First-principles data

## orthorhombic Mn3Co in Cmcm, #63, (001) facet
DFT-r2SCAN results
vacuum work function: 4.59 eV

## rhombohedral Ti5C4N in R-3m, #166
r²SCAN+rVV10 results
calculated band gap: 0.00 eV

## Mg2GeO4 in Fd-3m
DD-RSH-CAM with spin-orbit coupling results
calculated bandgap difference (lowest direct − fundamental, DD-RSH-CAM): 0.00 eV

## tetragonal Sn4SbTe3 in I4/mmm, #139
r²SCAN+rVV10, harmonic results
lowest Γ-point optical phonon frequency (r2SCAN, negative if imaginary): -7 1/cm
highest optical phonon frequency at the Gamma point calculated with r2SCAN without LO/TO splitting: 115 1/cm
minimum r2SCAN phonon frequency at cell-doubling zone-boundary points (negative if imaginary): 29 1/cm
highest r2SCAN phonon frequency: 128 1/cm

## trigonal Sr2Bi2S5 in P-3m1, #164, temperature: 300
Boltzmann equation in the hybrid HSE06+D3 results
mean phonon thermal conductivity at 300 K from Boltzmann transport with the HSE06 hybrid functional: 2.89 W m-1 K-1
min. principal κL (300 K, BTE, HSE06): 1.27 W m-1 K-1
κph anisotropy ratio (max/min, 300 K, HSE06-BTE): 2.93
HSE06-BTE average phonon linewidth normalized by frequency at 300 K: 2.86 %
κC/(κP + κC) at 300 K (phonon BTE, HSE06): 7.03 %

## monoclinic ScInTe3 in C2/m, #12
r²SCAN, on the structure from HSEsol results
high-frequency dielectric constant calculated with r2SCAN: 10.90

## orthorhombic WRu2 in Cmcm, #63
r²SCAN+rVV10 results
crystallographic density Dx: 15.06 g/cm³
E_hull (compound itself excluded from the hull): 103 meV atom⁻¹
cohesive energy per atom: 7.20 eV atom⁻¹
N(EF): 0.92 per eV per atom

## orthorhombic BaCuScS3 in Cmcm, #63
phonons at Γ and the response to a field (r²SCAN) results
εs (AMSET input): 17.5
effective polar phonon energy: 34 meV

## monoclinic Al2TeS2 in Cc, #9, (201) facet
DFT-r2SCAN results
surface formation energy: 0.31 J m⁻²

## monoclinic Ag2NiMnO4 in P2/m, #10
r²SCAN+U results
B0: 153 GPa

## hexagonal SrIr3Ga2 in P6/mmm, #191
r²SCAN, from the optical spectrum results
Drude plasma frequency: 5.65 eV

## tetragonal KAg2SbS4 in I-42m, #121, (101) facet
r²SCAN+rVV10 results
surface formation energy: 0.34 J m⁻²

## tetragonal In4As3S in I-42m, #121
r²SCAN+rVV10 results
mean atomic volume: 28.6 Å³ per atom

## hexagonal Y2CTe in P6_3/mmc, #194
r²SCAN+rVV10 results
ΔEf: -1.11 eV atom⁻¹

## Li4Al3Cr3Sb2O16 in Cm
r²SCAN+U results
largest atomic magnetic moment: 2.42 Bohr magnetons
saturation magnetization: 0.00 T
FM stabilisation energy against the most favourable competing order: -18 meV per magnetic atom

## L10 iron palladium in P4/mmm, #123
r²SCAN, from the optical spectrum results
Drude plasma frequency: 6.89 eV